Simulation summary

Formula, Symmetry, Case, Functional, Remark, Result
triclinic C2H18N8O8P2, P-1, -, r2SCAN+rVV10, has imaginary modes; without LO-TO splitting, highest-frequency Γ mode without LO–TO splitting 3582 1/cm
Sr3Zn2P4, C2/m, -, r²SCAN, -, enthalpy of formation -1.02 eV atom⁻¹
Cu2CoSnSe4, I-42m, -, r²SCAN, without LO-TO splitting, highest-frequency Γ mode without LO–TO splitting 245 1/cm
polar orthorhombic ZrO2, -, Zr 3d5/2 core-level photoemission, HSE06, -, VBM-referenced binding energy (BE) 178.10 eV